{"formula": "orthorhombic CuBSSe", "sg": "I212121, No. 24", "xc": "PET-OMat-S (machine-learned potential)", "incompressibility [GPa]": 99}
{"formula": "AgInTe2", "sg": "I-42m", "xc": "DFT (PBEsol)", "GH [GPa]": 5.53, "VRH Young's modulus [GPa]": 14.98, "second-order elastic constant C11 [GPa]": 34.13, "second-order elastic constant C12 [GPa]": 29.23, "second-order elastic constant C13 [GPa]": 7.54, "second-order elastic constant C33 [GPa]": 17.96}
{"formula": "tetragonal InHg2AgSe4", "sg": "I-42m, No. 121", "xc": "DFT-LDA", "volume [Å³/atom]": 27.4}
{"formula": "monoclinic Sb4Al4P3As5", "sg": "Cm, No. 8", "xc": "DFT (r2SCAN)", "average Sb-site bond length (4 nearest neighbors) [angstrom]": 2.870}